Calculated properties

crystal & symmetry & case & theory & remark & result \\
\hline
Gd$_{1.25}$La$_{0.75}$CuO$_{4}$ & #139 & random-alloy phase & r²SCAN & - & mean nearest-neighbour Gd–O distance 2.28 Å; mean nearest-neighbour La–O distance 2.37 Å \\
LiBeN & P21/c & Be on Li's site, in the growth that favours it most & r²SCAN with HSE06 band edges & further charges may be stable & formation energy ΔE$_{f}$ with the Fermi level at the center of the bandgap 0.19 eV \\
(100)-oriented AgAu$_{2}$Mg$_{2}$Sc$_{2}$Zn surface & #115 & top layer ScMgAgAu, then ScMgAuZn & r²SCAN & - & WF 3.8 eV \\
quartz (silica) & #154 & Cu at an interstitial site next to a C-on-Si substitution & PBE0 & the host may rearrange around C_Si–Cu_i(-1); C_Si–Cu_i can rearrange into a lower defect; the host may rearrange around Cu_i(-1) & binding energy E$_{b}$ for $\mathrm{C_{Si}}^{0}$ + $\mathrm{Cu_{i}}^{1-}$ -> ($\mathrm{C_{Si}}$-$\mathrm{Cu_{i}}$)$^{1-}$ (positive if bound) 1.85 eV \\